{"compound": "Ga3AlPAs3", "space_group": "Pmm2, #25", "method": "PET-OMAD-S (machine-learned potential)", "ΔHf [eV per atom]": -0.36}
{"compound": "Cd2SeTe", "space_group": "P3m1", "method": "B1WC", "calculated minimum direct band gap [eV]": 1.005}
{"compound": "BaSrBi2S5", "space_group": "Cm, #8", "method": "DFT (PBEsol)", "mean atomic volume [Å3/atom]": 28.6}
{"compound": "PbPtO4", "space_group": "Cmmm, #65", "method": "WC", "density of states within about 0.2 eV of the Fermi energy [states/eV per atom]": 0.202}